According to r²SCAN+rVV10, SnCl4·2H2O (Pbcn) has a hole eff. mass (b direction) of 0.90 m_0, a hole effective mass along a of 12 m_0 and a c-axis hole mass mh,c of 23 m_0.
At the r²SCAN+rVV10 level, HoIBr2 (C2/m) shows a hole effective mass at 3° from [101] of 0.63 m_0, a hole eff. mass (b direction) of 1.9 m_0 and a hole effective mass at 2° from [10−1] of 3.6 m_0.